Calculated properties

AlCaLaSn (Amm2, No. 38) / DFT (LDA) / ΔH_f -0.57 eV per atom